DFT results

* CHCHCHC(CH)CHC(ads) on Rh(111): rev-vdW-DF2 (remark: this method missed its lab check) formation energy (reference species: CH4(g), H2(g)) 6.60 eV
* N dangling bond (backed by two Si) near the interface of SiO2 on Si3N4 (model 2), 0.9 Å into the amorphous Si3N4 from interface 2: HISS (remark: one site in one model; one charge is only metastable; the glass itself may hold the carrier; the defect moves or rebonds away from this site; the same calculation in HSE06 missed its lab check) Fermi level above the amorphous Si3N4 VBM at which charge states +1 and 0 have equal formation energy -0.03 eV
* monoclinic IGZO (InGaZnO4) (P2/m, no. 10), defect pair of a vacant In site and H at an interstitial site (Vac_In–H_i), Ga and Zn ordered in rows, charge -1, spin 1/2, on the In site with 6 O at a mean 2.19 Å, about Cs symmetry, nucleus: Ga with 5 O at 1.87 to 2.20 Å, 4.63 Å from the atom with the most spin, mean of 2 alike: HSE ⁶⁹Ga quadrupolar coupling constant CQ -8.00 MHz, quadrupolar asymmetry parameter ηQ 0.47, integrated spin magnetization in the atom's Voronoi volume 0.000 electrons
* CHCHCHCCCH(ads) → CHCHCHCC(ads) + CH(ads) on hexagonal MoSi2(10-11) (Si termination): rev-vdW-DF2 (remark: this method missed its lab check) ETS − EIS, with the adsorbed reactant as initial state 1.53 eV
* quartz (silica) (P3221, no. 154), substitutional Te on the O site (Te_O), net spin 1 μB at charge +3 and 2 μB at charge +2: r²SCAN (remark: it has rearranged away from the named sites; a lower electronic state was found; an unsure charge correction; one charge would lose its carrier to a band; from an extrapolated curve; such values missed their lab check) ΔE_rel at q = +3, initial geometry q = +2 1.51 eV, electron–phonon coupling strength (Huang–Rhys factor) in charge state +3, from the geometry of charge state +2 58
* the reaction MoO(PhEt)* → Mo(PhEt)* + O* on Mo(111), PhEt: ethylbenzene: r²SCAN+rVV10//rev-vdW-DF2 (remark: the same calculation in rev-vdW-DF2 missed its lab check) ETS − EIS, with the adsorbed reactant as initial state 0.88 eV
* baddeleyite-type hafnium oxide, defect pair of substitutional F on the O site and a vacant O site (F_O–Vac_O), on the O site with 4 Hf neighbours at a mean 2.20 Å and the O site with 3 Hf neighbours at a mean 2.08 Å, net spin 0 μB at charge -1 and 1 μB at charge -2: HISS (remark: a lower electronic state was found; from an extrapolated curve; such values missed their lab check) ΔE_rel at q = -2, initial geometry q = -1 0.77 eV, electron–phonon coupling strength (Huang–Rhys factor) in charge state -2, from the geometry of charge state -1 22
* bare anatase TiO2(101), ordered monolayer of the phosphonic acid C4H11O3P (R-PO(OH)2 → RPO3H* + H*, R = butyl, H* on a surface anion), 5.17 molecules per nm², 2 per cell: rev-vdW-DF2 (remark: this kind of calculation missed its lab check; such changes were mostly too negative; protons moved, so the layer isn't quite the equation's product) work function change upon coating (vacuum level shift, no band bending) -1.51 eV
* Si0.5Ge0.5(100) (2×1) reconstruction with one H on each atom of the dimers, etch step (*Ge)2GeF2 + HF(g) + H2O(g) → (*Ge)GeF3 + *GeH + H2O(g) (HF breaking the Ge-Ge back bond, with H2O as the proton's relay; once the site has reacted with 1 HF), 1.22 nm² cell: RPBE//r²SCAN+rVV10 (remark: r2SCAN+rVV10 missed its lab check on barriers; one random arrangement of the alloy) activation energy from the adsorbed state 1.64 eV, energy of the transition state relative to the isolated reactants 1.48 eV, activation energy of the reverse reaction, measured from the adsorbed products 1.18 eV
* cubic silicon (Si) (Fd-3m, no. 227), Bi_Si at the (111) extrinsic stacking fault, charge 0, with its carrier, as in a heavily doped crystal: r²SCAN (VASP) bismuth Bader net charge at the nearest site to the fault plane -0.2 e, distance from Bi on the site closest to the fault plane to its nearest Si neighbor 2.625 Å, off-center displacement of Bi at the site closest to the fault plane 0.01 Å, net atomic charge of Bi from Bader analysis, far from the fault -0.2 e, d_min(Bi–Si) far from the fault 2.631 Å, distance of the Bi atom from its ideal site in the bulk-like region far from the fault 0.00 Å
* the gas-phase dissociation BCl2(NEtMe)⁺ → BCl(NEtMe)⁺ + Cl: ωB97M-V//ωB97X-D3(BJ) (remark: not checked against measurements) dissociation energy at 0 K 2.39 eV
* the gas-phase protolysis TiCl4 + CH3CH(CH3)OH → Ti(CH3CH(CH3)O)Cl3 + HCl: transition-state theory with Eckart tunneling on ωB97M-V//ωB97X-D3(BJ) (remark: this method missed its lab check on rates) log10 of the reaction efficiency k/k_coll at 100 °C in the high-pressure limit -7.0, log10 of the reaction efficiency k/k_coll at 200 °C in the high-pressure limit -6.7, log10 of the reaction efficiency k/k_coll at 300 °C in the high-pressure limit -6.5, log10 of the reaction efficiency k/k_coll at 400 °C in the high-pressure limit -6.4